First-principles data

Within r2SCAN meta-GGA, Cu1 Ge3 Sr2 Zn4 (space group P-4m2) is found to have a Vzz(Sr) of -2.71 ×10²¹ V/m², a η of the EFG at Sr of 0.72, a Sr quadrupolar coupling magnitude of 20.0 MHz, a highest Sr NQR frequency of 3.19 MHz, a Vzz(Cu) of -1.14 ×10²¹ V/m² and a η of the EFG at Cu of 0.00. Within r2SCAN meta-GGA, Hf2 Ir1 Tc1 (space group Fm-3m) is found to have an optical dielectric constant (real part, 633 nm) of 16 and an imaginary part of the dielectric function at 633 nm of 27.